| Formula | Space group | Theory | Remark | B0 [GPa] |
|---|---|---|---|---|
| LiPt2Mn | Fm-3m | MACE-MPA-0 (machine-learned potential) | not the ground state | 145 |